Calculated properties

## Ti₃TeS₅ (No. 8)
r²SCAN+D3(BJ) results
remark: doubtful: the cell and its end members may not have kept one structure
TiTe₂–TiS₂ mixing energy (R3m endmembers as reference): -4.867 meV atom⁻¹

## TiTeS (No. 8)
rVV10 results
remark: doubtful: the cell and its end members may not have kept one structure
TiTe₂–TiS₂ mixing energy (R3m endmembers as reference): -23.04 meV atom⁻¹